Calculated properties

Compound  Case  Theory  Remark  Result
InP (indium phosphide)  H_i-H_i complex, charge 0, atom: P with 4 In at 2.55 to 2.58 Å, 3.0 Å from the defect  PBEsol ΔSCF on r2SCAN geometries  such values missed their lab check, which had only other elements; one k-point can split like atoms by about 0.3 eV  P 2p core-level shift relative to the perfect crystal -0.04 eV
Ge (germanium)  P_Ge-C_Ge complex, at the measured lattice, charge -1, atom: P with 3 Ge at 2.36 to 2.37 Å, part of the defect  PBEsol ΔSCF on r2SCAN geometries  such values missed their lab check, which had only other elements; one k-point can split like atoms by about 0.3 eV; less sure, as charge may have moved towards the hole  P 2p core-level shift with respect to P_Ge in the +1 charge state -1.28 eV
4H-silicon carbide  C_i-P_C complex, 4H polytype, charge -1, on the C site with 4 Si at 1.88 to 1.90 Å, atom: P with 4 Si at 2.12 to 2.16 Å, part of the defect  PBEsol ΔSCF on r2SCAN geometries  such values missed their lab check, which had only other elements  P 2p core-level shift with respect to P_Si in the +1 charge state -3.87 eV